Simulation summary

crystal, space group, system, functional, remark, magnetic moment per atom [μB per atom], experimental value
barium copper oxide (BaCu3O4), Cmmm, "(010) in-plane biaxial strain of +3%, no out-of-plane cell relaxation", BEEF-vdW, -, 0.09, -
Fe-Rh-Al compound FeRh3Al2, P4/mmm, -, HSE06, -, 0.78, -
Ni-Ag compound NiAg, R-3m, -, PBEsol, doubtful, 0.26, -
Pt-Co compound PtCo2, Cmcm, -, r2SCAN+rVV10, -, 1.40, -
zinc cobalt nitride (Zn3CoN), P4/mmm, uniaxial strain ε = -2% along [001], r2SCAN, -, 0.17, -
Co-Zn-Ga-Sn compound Co6ZnGaSn4, P6/mmm, -, HSE06, -, 0.74, -
W-Co compound W3Co, Pm-3n, cell parameters taken from V3Co, HSE06, -, 0.61, -
Mn-Pt-Ni compound MnPtNi2, C2/m, -, AM05, -, 1.19, -
LaBiRuAlO6, R3, -, TPSS, -, 0.10, -
B20 MnSi, P2_13, "(001) in-plane biaxial strain of +2.25%, no out-of-plane cell relaxation", PBEsol, -, 0.49, "unstrained MnSi (B20, P213): saturation moment per atom 0.2 μB (spontaneous moment per Mn; helimagnetic in zero field)"
rhombohedral BiFeO3, -, uniaxial strain ε = -1% along [0001], HSE06, -, 0.00, "BiFeO3 (perovskite): saturation moment per atom 0.01 μB (in a saturating field, 5 K, weak ferromagnetism of canted antiferromagnet, epitaxial film, SQUID magnetometry)"
BaIrGeO6, P312, -, mBEEF, not the ground state, 0.31, -